Calculated properties

Compound	Symmetry	Functional	Remark	ΔE_mix vs. P-43m Si5C3 and P-43m Ge5C3 [meV per atom]
rhombohedral Si2Ge3C3	R3m, #160	WC	doubtful: it includes the strain energy of another functional's geometry	41.32